O vacancy near the interface of SiO2 on Si3N4 (model 2), 2-coordinated site (all Si) in amorphous SiO₂, 3.2 Å away from interface 1
functional: TASK
remark: one site in one model; a metastable level in HSE06; the same calculation in HSE06 missed its lab check
transition level above valence band of amorphous Si3N4 (+2/+1): 0.23 eV